{"formula": "LiHoSe2", "sg": "R-3m", "case": "carriers: electrons", "xc": "PBEsol, with HSE06's band energies", "electrons' density-of-states mass on HSE06's bands [mₑ]": 1.05}